Computed values

r2SCAN on HSE06 geometries predicts that B on N's site next to Si on B's site in h-BN (P63/mmc) (at the measured lattice, charge 0, spin 1/2, about Cs symmetry, nucleus: N with 3 B at 1.43 to 1.46 Å, 2.73 Å from the atom with the most spin, mean of 2 alike) has a quadrupole coupling eQVzz/h of ¹⁴N of 0.47 MHz and a net spin on the atom (in its Voronoi cell) of 0.017 electrons.
r2SCAN on HSE06 geometries gives Y on Al's site next to interstitial N in wurtzite AlN (P63mc) (charge 0, spin 1/2, about Cs symmetry, nucleus: N with 4 Al at 1.88 to 1.91 Å, 2.79 Å from the atom with the most spin, mean of 2 alike) a quadrupole coupling eQVzz/h of ¹⁴N of 0.41 MHz and a net spin on the atom (in its Voronoi cell) of 0.030 electrons.
r2SCAN on HSE06 geometries predicts that Mg on Ga's site next to Zn on Ga's site in wurtzite GaN (P63mc) (charge -1, spin 1/2, about C1 symmetry, nucleus: N with 2 Ga at 1.92 to 1.93 Å, 1 Zn at 2.06 Å and 1 Mg at 2.10 Å, with the most spin) has a quadrupole coupling eQVzz/h of ¹⁴N of 2.99 MHz and a net spin on the atom (in its Voronoi cell) of 0.473 electrons.